[GGA-PBE] orthorhombic CrTaO4 (space group Cmmm, orthorhombic), W substituting for Ta (WTa), 1/4 substitution: electronic DOS in a window of about ±0.4 eV centered on the Fermi energy = 0.153 states/eV per atom, DOS spin polarization near E_F = 43.35 %, total spin magnetic moment of the cell = 12.39 μB, maximum site-projected spin moment = 2.947 μB
[GGA-PBEsol] YRh2Ge2 (space group I4/mmm), (100) surface, 4.1 Å film: surface energy γ = 1.74 J m-2
[GGA-PBE] rock-salt CdO(001) surface, 21.2 Å thick film: electronic DOS in a window of about ±0.2 eV centered on the Fermi energy = 0.043 states/eV per atom
[vdW-DF-C09] orthorhombic IrPtSi2 (space group Pmc2_1, orthorhombic), neutral Ir vacancy (VIr), cell size N_atoms = 32: electronic DOS in a window of about ±0.4 eV centered on the Fermi energy = 0.208 states/eV per atom